First-principles data

1. Cu$_{2}$HfS$_{2}$Se (No. 2), As$_{Se}$ defect, 1 of 4 replaced: DFT-PBEsol substitution energy 1.11 eV
2. Ba$_{3}$SrNb$_{2}$O$_{9}$ (No. 164), Sn$_{Nb}$ defect, 1 of 4 replaced: DFT-HSE06 (remark: doubtful: it includes the strain energy of another functional's geometry) substitution energy 7.15 eV
3. Cd3SeTe2 (Cm), Bi substituting for Te (site 3 of 4), 1 in 12: DFT-r2SCAN (remark: doubtful) substitution energy 2.17 eV
4. InAl$_{2}$As$_{3}$ (No. 1), P$_{As}$ defect (site 6 of 6), 1 of 12 replaced: WC (remark: doubtful: it includes the strain energy of another functional's geometry) substitution energy -0.18 eV
5. enargite (Cu$_{3}$AsS$_{4}$), Sb$_{S}$ defect (site 2 of 3), 1 of 16 replaced: SCAN+rVV10 (remark: doubtful: it includes the strain energy of another functional's geometry) substitution energy 1.80 eV
6. CrPd$_{12}$Sn$_{3}$ (No. 123), In$_{Sn}$ defect (site 1 of 2), 1 of 6 replaced: DFT-PBEsol substitution energy 0.26 eV
7. Cu2HgSiS4 (Pmn21), Zn substituting for Hg, 1 in 4: MS0 (remark: doubtful: it includes the strain energy of another functional's geometry) substitution energy -1.23 eV
8. CrN (No. 139), Cd$_{Cr}$ defect, 1 of 16 replaced: DFT-r2SCAN substitution energy 4.44 eV